Computed values

[DFT (r2SCAN)] intermetallic Ta₅Ni₂ in I4/mmm: lowest q = 0 optical phonon frequency ν_opt (minus sign if imaginary) = 62.83 cm⁻¹
[SevenNet-l3i5 (machine-learned potential)] silver platinum gallium germanide (Ag₄Pt₂GaGe) in P-6m2: lowest q = 0 optical phonon frequency ν_opt (minus sign if imaginary) = 47.19 cm⁻¹
[DFT-PBEsol] ordered Ga₀.₅Al₀.₅O in R-3m, uniaxial strain ε = -2.4% along [1-100]: lowest q = 0 optical phonon frequency ν_opt (minus sign if imaginary) = 108.9 cm⁻¹
[DFT-PBEsol] ordered In₀.₅Al₀.₅N in Pmn2₁: lowest q = 0 optical phonon frequency ν_opt (minus sign if imaginary) = 101.3 cm⁻¹, directionally averaged lattice thermal conductivity κL at room temperature = 63.58 W/m·K, average lattice thermal conductivity of the isotopically pure crystal at room temperature = 63.97 W/m·K
[DFT (r2SCAN)] AgIn₂NiBiSb in C2, at a pressure of 2 GPa: lowest q = 0 optical phonon frequency ν_opt (minus sign if imaginary) = 19.70 cm⁻¹
[DFT (r2SCAN)] LiNaGeF₆ in P312: lowest q = 0 optical phonon frequency ν_opt (minus sign if imaginary) = 124.3 cm⁻¹, average electronic part of the relative permittivity = 1.911, static refractive index n(0) averaged over directions = 1.383, double refraction (ne − no) = -0.023
[DFT (r2SCAN)] intermetallic La₃Ga₂ in I4/mmm, under biaxial strain of +3% in the (001) plane, other dimensions fixed: lowest q = 0 optical phonon frequency ν_opt (minus sign if imaginary) = 39.14 cm⁻¹
[DFT (LDA)] calcium yttrium indium nitride (CaY₂InN) in P4/mmm: lowest q = 0 optical phonon frequency ν_opt (minus sign if imaginary) = 90.50 cm⁻¹
[CAM-B3LYP] KNa2TlBrCl3 in Pm, +1.5% biaxial strain in the (001) plane: lowest q = 0 optical phonon frequency ν_opt (minus sign if imaginary) = 45.67 cm⁻¹
[optB88-vdW] Ta2CrRu in P4/mmm: lowest q = 0 optical phonon frequency ν_opt (minus sign if imaginary) = 96.77 cm⁻¹
[PET-OMat-S (machine-learned potential)] InAl₃N₃P in Amm2, in the unit cell of GaAl₃N₃P: lowest q = 0 optical phonon frequency ν_opt (minus sign if imaginary) = 64.61 cm⁻¹
[DFT-PBEsol] zircon-type lutetium orthovanadate, uniaxial strain ε = +2% along [110]: lowest q = 0 optical phonon frequency ν_opt (minus sign if imaginary) = 96.14 cm⁻¹, average electronic part of the relative permittivity = 4.482, static refractive index n(0) averaged over directions = 2.117
[r²SCAN+rVV10] CdPbSSe in P-6m2, on the lattice of MgPbSSe: lowest q = 0 optical phonon frequency ν_opt (minus sign if imaginary) = 36.62 cm⁻¹
[SOGGA] AlB2-type hafnium diboride, uniaxial strain ε = +1% along [1-100]: lowest q = 0 optical phonon frequency ν_opt (minus sign if imaginary) = 452.7 cm⁻¹
[r²SCAN+D3(BJ)] NbOClBr2 in C2, -0.8% uniaxial strain along [100]: lowest q = 0 optical phonon frequency ν_opt (minus sign if imaginary) = 39.50 cm⁻¹
[SOGGA] δ-AuSn in P63/mmc, +1% uniaxial strain along [11-20], other dimensions held: lowest q = 0 optical phonon frequency ν_opt (minus sign if imaginary) = 53.85 cm⁻¹